First-principles data

Within DFT (LDA), cubic HfPtSi (space group #216) is found to have a CBM effective mass of 1.04 m_0.

Within GLLB-SC, orthorhombic Sr2C3 (space group #58) (remark: doubtful) is found to have a CBM effective mass of 0.63 m_0.

Within TASK, rhombohedral Ba2AuP (space group #166) is found to have a CBM effective mass of 0.41 m_0.

Within mBEEF, monoclinic Be2Ge2P3As (space group #5) is found to have a CBM effective mass of 0.36 m_0.

Within DFT-HSE06, monoclinic RbTlHgS2 (space group #13) is found to have a CBM effective mass of 0.62 m_0.

Within DFT (LDA), trigonal InGa4AlP6 (space group #156) is found to have a CBM effective mass of 0.18 m_0.

Within DFT-PBEsol, rhombohedral Cs2Na2HgSb2 (space group #166) is found to have a CBM effective mass of 0.26 m_0.

SrCaMgP2 (space group Cmc21) was studied in DFT-r2SCAN, where its CBM effective mass equals 0.37 m_0.

tetragonal MgIn2ZrN4 (space group #121) was studied in TM, where its CBM effective mass equals 0.32 m_0.

monoclinic MgZn2CdS3Se (space group #8) was studied in vdW-DF-C09, where its CBM effective mass equals 0.16 m_0.

TiSiO4 (space group I-4) was studied in DFT-PBEsol (remark: doubtful), where its CBM effective mass equals 3.52 m_0.

trigonal CsTiO6Cl (space group #149) was studied in TASK, where its CBM effective mass equals 1.07 m_0.

tetragonal HfPbSi2O8 (space group #119) was studied in DFT-r2SCAN, where its CBM effective mass equals 0.38 m_0.

Within r2SCAN-L, monoclinic BeMgCd2Te3Se (space group #8) is found to have a CBM effective mass of 0.16 m_0.

Within DFT-r2SCAN, monoclinic InGaS2 (space group #15) is found to have a CBM effective mass of 0.29 m_0.

rhombohedral BaPdH6 (space group #166) was studied in LDA (VWN), where its CBM effective mass equals 0.38 m_0.

La2Hf2O7 (space group C2/m) was studied in vdW-DF3-opt2, where its CBM effective mass equals 0.52 m_0.

Within DFT-r2SCAN, tetragonal Na2PbGeS4 (space group #121) (remark: doubtful) is found to have a CBM effective mass of 0.75 m_0.

Within DFT (LDA), rhombohedral Al2B3P4As (space group #160) is found to have a CBM effective mass of 0.38 m_0.

tetragonal SrCuCl4 (space group #140) was studied in DFT-r2SCAN (remark: not the ground state), where its CBM effective mass equals 1.14 m_0.

Within HSE06+D3(BJ), rhombohedral RaAlInBr6 (space group #146) is found to have a CBM effective mass of 1.05 m_0.

Within TM, trigonal TiPb2O6 (space group #162) is found to have a CBM effective mass of 0.24 m_0.

Within HSE06+D3(BJ), monoclinic In3GaTe2S2 (space group #8) (remark: doubtful) is found to have a CBM effective mass of 0.20 m_0.

Lu4S4TeSe (space group C2/m) was studied in r2SCAN+SOC, where its CBM effective mass equals 0.37 m_0.